DFT results

[ωB97X-D3(BJ)] gaseous TaS⁺, triplet, cation of: tantalum monosulfide (remark: a ground state's spin is unsure): r(Ta-S) = 2.068 Å